Computed values

Compound & Symmetry & Case & Method & Remark & Result & expt. \\
\hline
Al$_5$Cu$_4$Rh & - & thin film exposing the (110) face, film thickness ~9 Å, {310}-oriented with respect to the parent cubic axes, Ni in place of the outermost Cu & AM05 & - & workfunction 4.01 eV & - \\
HfFe4Pt & F-43m & Ta substituting for Hf, 1 in 4 & GGA-PBEsol & - & substitutional energy 0.34 eV & - \\
Nb$_5$Te & Cmmm & neutral Te vacancy (V$_{\mathrm{Te}}$), supercell size: 24 atoms, chemical potential limit: Nb-rich & r²SCAN & - & defect formation enthalpy ΔH$_f$ 2.88 eV & - \\
As$_7$Ge$_4$SiZn$_4$ & P1 & dopants on nearby sites & GGA-PBEsol & doubtful & energy of the pair relative to the two isolated defects -0.057 eV & - \\
AlCaCu$_2$ & - & thin film exposing the (11$\bar{2}$0) face, thickness ~10 Å, Si replacing the outermost Al atoms & HSE & - & computed E$_{gap}$ 0.00 eV & - \\
(100) In$_2$Ir$_2$Sr surface & P4/nmm & thickness t = 4.5 Å & HSEsol & doubtful: it includes the strain energy of another functional's geometry & surface energy 0.83 J/m^2 & - \\
(100) Pd$_5$Te surface & Cmmm & thickness t = 8.1 Å & LDA & - & computed E$_{gap}$ 0.00 eV & bulk Pd5Te (phase not stated): band gap 0 eV (a metal, no gap) \\
FeCo5Pd & R3m & - & EAM (force field) & - & second-order elastic constant C$_{44}$ 50.47 GPa; Poisson's ratio (Voigt–Reuss–Hill average) 0.353; longitudinal sound speed in the polycrystalline material 5.129 km s⁻¹; polycrystalline shear wave velocity 2.443 km s⁻¹; Debye temperature from elastic constants 358.7 K & - \\
GaAl5P5As & P3m1 & - & HISS & - & computed maximum gap around the Fermi energy 2.225 eV; computed HOMO-LUMO energy gap ΔE$_{HL}$ 2.225 eV & - \\
BaGeLi$_2$O$_4$ & I$\bar{4}$2m & - & SevenNet-0 (machine-learned potential) & - & bulk modulus 72 GPa & - \\
Bi$_2$O$_7$Pt$_2$ & Fd$\bar{3}$m & Cr incorporated on the Pt sublattice (Cr$_{\mathrm{Pt}}$), 1 out of 8 & r²SCAN & doubtful: the moment doesn't fit the electron count, so bands are partly filled on this k-mesh & total magnetic moment per cell 2.141 μ_B; maximum local spin moment 2.340 μ_B & - \\
Cu2HgGeS2Se2 & C2 & I substituting for Se, 1 in 8 & GGA-PBEsol & - & substitutional energy 0.75 eV & - \\
SnSi4Ge5 & Imm2 & neutral Sn-on-Ge antisite (site 2 of 5), 30-atom cell, from the pure elements & r²SCAN & - & defect formation enthalpy ΔH$_f$ 0.36 eV & - \\
InAl3Sb4 & Cm & (010) surface, 4.4 Å film & HSE12 & - & computed minimum direct band gap 2.289 eV & - \\
CGeSi$_2$ & Pmn2$_1$ & - & WC & - & density of states within about 0.4 eV of the Fermi energy 0.111 states/eV per atom & - \\
Ag$_8$CaZn$_4$ & C2/m & neutral Ca self-interstitial (Ca$_{\mathrm{i}}$), periodic cell with 26 atoms & r2SCAN+D3(BJ) & - & density of states within about 0.4 eV of the Fermi energy 0.311 states/eV per atom & - \\
Hg$_3$S$_2$Se$_2$Zn & Pmm2 & I incorporated on the S sublattice (I$_{\mathrm{S}}$) (next to 4 Hg), 1 out of 8 & r²SCAN & doubtful & substitutional energy 0.28 eV & - \\
(11$\bar{2}$0) Al$_4$CuNi$_2$ surface & R$\bar{3}$m & thickness t = 10.1 Å & rev-vdW-DF2 & - & workfunction 4.78 eV & - \\
ZrSe & I41md & - & HSE03 & doubtful & extinction coefficient k at 589 nm 2.597 & - \\
(110) Co$_2$NbSb$_2$Sc surface & Pmn2$_1$ & thickness t = 11.3 Å & HSE & - & computed minimum direct band gap 0.732 eV & - \\
B$_6$Y & Pm$\bar{3}$m & - & HSE & - & density of states within about 0.2 eV of the Fermi energy 0.107 states/eV per atom & - \\
(100) Ag$_4$Sr surface & I4/mmm & thickness t = 8.6 Å & HISS+SOC & - & computed E$_{gap}$ 0.00 eV & - \\
(010) Rh$_5$W surface & Amm2 & thickness t = 4.1 Å & r²SCAN & - & surface energy 2.80 J/m^2 & - \\
SbSc$_5$Te$_4$ & I4/m & neutral Te vacancy (V$_{\mathrm{Te}}$), periodic cell with 30 atoms & LDA & - & density of states within about 0.4 eV of the Fermi energy 0.693 states/eV per atom & - \\
Rh4ZnGe2 & P4/mmm & - & HSE & - & density of states within about 0.4 eV of the Fermi energy 0.277 states/eV per atom & - \\
B$_3$Ba$_4$N$_6$Na & Im$\bar{3}$m & neutral Na-on-Ba antisite defect (Na$_{\mathrm{Ba}}$), 28-atom cell, chemical potentials of the pure elements & GGA-PBEsol & - & defect formation enthalpy ΔH$_f$ 3.10 eV & - \\
(10$\bar{1}$0) Se$_3$Sn$_2$Sr surface & P$\bar{3}$m1 & thickness t = 7.4 Å & GGA-PBEsol & - & mean NN distance 2.741 angstrom; film thickness t from the outermost nuclear positions 6.170 angstrom; shortest nearest-neighbor distance 2.610 angstrom & - \\
TaNbN & P-3m1 & (10-10) surface, 10.7 Å film & MACE-MPA-0 (machine-learned potential) & - & surface energy 2.39 J/m^2 & - \\
InNb$_3$ & Pm$\bar{3}$n & Re incorporated on the Nb sublattice (Re$_{\mathrm{Nb}}$), 1 out of 24 & GGA-PBEsol & - & substitutional energy 0.18 eV & - \\
FeNi$_2$Rh & I4/mmm & - & PET-OMat-S (machine-learned potential) & - & second-order elastic constant C$_{44}$ 118.4 GPa; Poisson's ratio (Voigt–Reuss–Hill average) 0.283; longitudinal sound speed in the polycrystalline material 5.332 km s⁻¹; polycrystalline shear wave velocity 2.931 km s⁻¹; Debye temperature from elastic constants 423.9 K & - \\
Ge$_2$HgNi$_8$Zn$_5$ & Cmmm & - & r²SCAN & doubtful: the cell and its end members may not have kept one structure & ΔE$_{mix}$ vs. I4/mmm Ni$_4$Zn$_3$Ge and I4/mmm Ni$_4$Hg$_3$Ge 37.43 meV per atom & - \\
PbTe$_2$Zn & - & neutral Pb vacancy (V$_{\mathrm{Pb}}$) in a sheet, periodic cell with 36 atoms & optPBE-vdW & - & total magnetic moment per cell 2 μ_B; maximum local spin moment 0.243 μ_B & - \\